Task: estimate the r²SCAN result for Sr2Zn5Ga3 (#115).
Answer: states at the Fermi level 0.43 per eV per atom